compound & space group & functional & remark & energy of formation [eV/atom] \\
\hline
GeO4Ti & Pmn21 & rev-vdW-DF2 & doubtful: it includes the strain energy of another functional's geometry & -2.5 \\
TaMoInC & P-3m1 & MACE-MPA-0 (machine-learned potential) & - & -0.2 \\
MgNb2Ru3 & P4/mmm & DFT (PBEsol) & - & -0.3 \\
Al4LaY & F-43m & rSCAN & doubtful: it includes the strain energy of another functional's geometry & -0.6 \\
Al3As5BGa & R3m & DFT-LDA & doubtful: it includes the strain energy of another functional's geometry & -0.2 \\
K2SiF2Cl4 & C2/m & BLYP & doubtful: it includes the strain energy of another functional's geometry & -2.0 \\
CSnTi2 & R3m & LAK & doubtful: it includes the strain energy of another functional's geometry & -0.6 \\
F4La3LuSe4 & Imm2 & HSE06 hybrid DFT & - & -3.1 \\
AgBaGeIn2 & Imm2 & optB86b-vdW & - & -0.4 \\
C4Ti3W & I4/mmm & DFT (PBEsol) & - & -0.8 \\
Sc6Se3Si2Te & C2 & DFT (PBEsol) & doubtful: it relaxed to a cell whose proportions differ from the given one's by over 8% & -1.3 \\
TiVInC & P-6m2 & HSE06 hybrid DFT & - & -0.6 \\